DFT (r2SCAN) predicts that Ba2HgTe3 (Pnma) (temperature: 300) has a lattice thermal conductivity in its best direction at 300 K by the Boltzmann equation in r2SCAN of 0.74 W/(m K), a mean lattice thermal conductivity with one isotope of each element at 300 K by the Boltzmann equation in r2SCAN of 0.58 W/(m K), a share of the heat-carrying phonons' scattering that is by four-phonon collisions at 300 K by the Boltzmann equation in r2SCAN of 10.1 %, a free path beyond which half of the heat is carried at 300 K by the Boltzmann equation in r2SCAN of 14.7 nm, a lattice thermal conductivity along a at 300 K by the Boltzmann equation in r2SCAN of 0.54 W/(m K) and a lattice thermal conductivity along b at 300 K by the Boltzmann equation in r2SCAN of 0.74 W/(m K).
DFT (r2SCAN) gives LuCuO2 (R-3m, rhombohedral) (temperature: 300) a lattice thermal conductivity in its best direction at 300 K by the Boltzmann equation in r2SCAN of 22.73 W/(m K), a mean lattice thermal conductivity with one isotope of each element at 300 K by the Boltzmann equation in r2SCAN of 20.69 W/(m K), a share of the heat-carrying phonons' scattering that is by four-phonon collisions at 300 K by the Boltzmann equation in r2SCAN of 14.1 %, a free path beyond which half of the heat is carried at 300 K by the Boltzmann equation in r2SCAN of 169.3 nm, a lattice thermal conductivity along a at 300 K by the Boltzmann equation in r2SCAN of 19.37 W/(m K) and a lattice thermal conductivity along b at 300 K by the Boltzmann equation in r2SCAN of 19.37 W/(m K).
r²SCAN+rVV10 gives CdIn2SnP4 (I-4) (temperature: 300) a lattice thermal conductivity in its best direction at 300 K by the Boltzmann equation in r2SCAN of 25.65 W/(m K), a mean lattice thermal conductivity with one isotope of each element at 300 K by the Boltzmann equation in r2SCAN of 26.25 W/(m K), a share of the heat-carrying phonons' scattering that is by four-phonon collisions at 300 K by the Boltzmann equation in r2SCAN of 20.2 %, a free path beyond which half of the heat is carried at 300 K by the Boltzmann equation in r2SCAN of 386.4 nm, a lattice thermal conductivity along a at 300 K by the Boltzmann equation in r2SCAN of 25.65 W/(m K) and a lattice thermal conductivity along b at 300 K by the Boltzmann equation in r2SCAN of 25.65 W/(m K).
DFT (r2SCAN) gives BeSiP2 (Pna21, orthorhombic) (temperature: 300) a lattice thermal conductivity in its best direction at 300 K by the Boltzmann equation in r2SCAN of 106.32 W/(m K), a mean lattice thermal conductivity with one isotope of each element at 300 K by the Boltzmann equation in r2SCAN of 104.80 W/(m K), a share of the heat-carrying phonons' scattering that is by four-phonon collisions at 300 K by the Boltzmann equation in r2SCAN of 4.9 %, a free path beyond which half of the heat is carried at 300 K by the Boltzmann equation in r2SCAN of 500.4 nm, a lattice thermal conductivity along a at 300 K by the Boltzmann equation in r2SCAN of 106.32 W/(m K) and a lattice thermal conductivity along b at 300 K by the Boltzmann equation in r2SCAN of 102.96 W/(m K).
DFT (r2SCAN) predicts that Ca3Zn3Sb4 (I-43d, cubic) (temperature: 300) has a lattice thermal conductivity in its best direction at 300 K by the Boltzmann equation in r2SCAN of 0.79 W/(m K), a share of the heat-carrying phonons' scattering that is by four-phonon collisions at 300 K by the Boltzmann equation in r2SCAN of 14.0 %, a free path beyond which half of the heat is carried at 300 K by the Boltzmann equation in r2SCAN of 7.4 nm, a lattice thermal conductivity along a at 300 K by the Boltzmann equation in r2SCAN of 0.79 W/(m K), a lattice thermal conductivity along b at 300 K by the Boltzmann equation in r2SCAN of 0.79 W/(m K) and a lattice thermal conductivity along c at 300 K by the Boltzmann equation in r2SCAN of 0.79 W/(m K).
DFT (r2SCAN) predicts that YBe3O3F3 (R3, rhombohedral) (temperature: 300, grain: 20) has a lattice thermal conductivity in its best direction at 300 K by the Boltzmann equation in r2SCAN of 11.19 W/(m K), a mean lattice thermal conductivity with one isotope of each element at 300 K by the Boltzmann equation in r2SCAN of 9.69 W/(m K), a share of the heat-carrying phonons' scattering that is by four-phonon collisions at 300 K by the Boltzmann equation in r2SCAN of 4.5 %, a free path beyond which half of the heat is carried at 300 K by the Boltzmann equation in r2SCAN of 11.6 nm, a lattice thermal conductivity along a at 300 K by the Boltzmann equation in r2SCAN of 11.19 W/(m K) and a lattice thermal conductivity along b at 300 K by the Boltzmann equation in r2SCAN of 11.19 W/(m K).
DFT (r2SCAN) predicts that Mg2ZnO3 (Immm, orthorhombic) (temperature: 300) has a lattice thermal conductivity in its best direction at 300 K by the Boltzmann equation in r2SCAN of 19.31 W/(m K), a mean lattice thermal conductivity with one isotope of each element at 300 K by the Boltzmann equation in r2SCAN of 17.49 W/(m K), a share of the heat-carrying phonons' scattering that is by four-phonon collisions at 300 K by the Boltzmann equation in r2SCAN of 10.4 %, a free path beyond which half of the heat is carried at 300 K by the Boltzmann equation in r2SCAN of 183.0 nm, a lattice thermal conductivity along a at 300 K by the Boltzmann equation in r2SCAN of 19.31 W/(m K) and a lattice thermal conductivity along b at 300 K by the Boltzmann equation in r2SCAN of 15.50 W/(m K).
DFT (r2SCAN) predicts that CaGeO3 perovskite (Pnma) has a lattice thermal conductivity in its best direction at 300 K by the Boltzmann equation in r2SCAN of 9.28 W/(m K).